Computed values

| compound | case | theory | remark | result |
|---|---|---|---|---|
| a free-standing (110) film of 8 cation layers cut from polar orthorhombic (Pca21) HfO2 | polar axis c, with 3 × (O replaced by NH) on each face per 36 Å² cell | r2SCAN+rVV10 | not checked against measurements; sensitive to the arrangement of H; the k-mesh can miss a band edge | average ionization potential of the two surfaces 5.31 eV; average electron affinity (EA) of the top and bottom surfaces 1.58 eV; calculated E$_{gap}$ (counting any surface states) 3.74 eV |
| Pca2_1 Hf$_{0.5}$Zr$_{0.5}$O$_{2}$ (101) slab in vacuum (8 cation layers) | polarization along the c axis, alternating Hf/Zr layers, bare surfaces | one-shot HSE06 on r2SCAN+rVV10 orbitals and geometries | this method missed its lab check; the k-mesh can miss a band edge | ionisation potential from the bulk valence band maximum at the positively polarised face 6.35 eV; ionization energy from the bulk VBM at the negative polar surface 8.47 eV |
| Pca2_1 ZrO$_{2}$ (111) slab in vacuum (2 cation layers) | c is the polar axis, no adsorbates, in-plane lattice allowed to relax, areas and surface polarity labels refer to the as-cut slab | r2SCAN+rVV10 | not checked against measurements; the film left that phase as it relaxed, and what it became depends on the search; the k-mesh can miss a band edge | ionisation energy E$_{I}$ on the P+ side 7.46 eV; VBM depth below the vacuum level of the negative polar face 7.81 eV; electron affinity χ of the positively poled surface 2.84 eV; electron affinity of the negative polar surface 3.19 eV; calculated E$_{gap}$ (counting any surface states) 4.62 eV |